First-principles data

rev-vdW-DF2 on r2SCAN+rVV10 geometries gives one NH3 molecule in amorphous SiO2 of low density (remark: not checked against measurements; the glass is a bond-switching model) a solution energy at the lowest site (from the free gas, negative if bound, median over 5 cells) of -0.73 eV.
r2SCAN on r2SCAN+rVV10 geometries predicts that one CO2 molecule in Si₂₇C₁₈O₄₅H₅₄ model of porous organosilicate glass (SiCOH) with two methyls for every three silicon atoms (remark: not checked against measurements; the glass is a bond-switching model) has a solution energy at the lowest site (from the free gas, negative if bound, median over 5 cells) of -0.18 eV.
r2SCAN+rVV10 predicts that one Kr atom in a-SiCN:H with 39 at.% H (modeled as Si₃₆N₂₂C₂₈H₅₄) (remark: not checked against measurements; the glass is a bond-switching model) has a solution energy at the lowest site (from the free gas, negative if bound, median over 5 cells) of -0.26 eV and a solution energy at the lowest site with zero-point energy (from the free gas, negative if bound, median over 5 cells) of -0.25 eV.
r2SCAN on r2SCAN+rVV10 geometries predicts that one Ar atom in a-C:H with a hydrogen content of 36 at.% (simulation cell C₉₆H₅₄) (remark: not checked against measurements; the glass is a bond-switching model) has a solution energy at the lowest site (from the free gas, negative if bound, median over 5 cells) of -0.04 eV.
r2SCAN on r2SCAN+rVV10 geometries predicts that one CO2 molecule in Si₄O₅N₂ glass (remark: not checked against measurements; a learned potential made the glass; for the intact gas, which may also react with the glass) has a solution energy at the lowest site (from the free gas, negative if bound, median over 5 cells) of -0.08 eV.
r2SCAN+rVV10 predicts that one He atom in ZrO₂ glass (remark: not checked against measurements; a learned potential made the glass) has a solution energy at the lowest site (from the free gas, negative if bound, median over 5 cells) of 0.18 eV and a solution energy at the lowest site with zero-point energy (from the free gas, negative if bound, median over 5 cells) of 0.23 eV.
PBE0-D3(BJ) on r2SCAN+rVV10 geometries gives one CH4 molecule in amorphous SiO₂ with one OH group per six Si atoms (Si₃₆O₇₅H₆ model) (remark: not checked against measurements; the glass is a bond-switching model) a solution energy at the lowest site (from the free gas, negative if bound, median over 5 cells) of -0.32 eV.
PBE0-D3(BJ) on r2SCAN+rVV10 geometries predicts that one triplet O2 molecule in a-SiC:H (42 at.% H, Si₄₀C₄₄H₆₀) (remark: not checked against measurements; the glass is a bond-switching model; the search can miss sites where the gas takes an electron or reacts) has a solution energy at the lowest site (from the free gas, negative if bound, median over 5 cells) of -0.01 eV.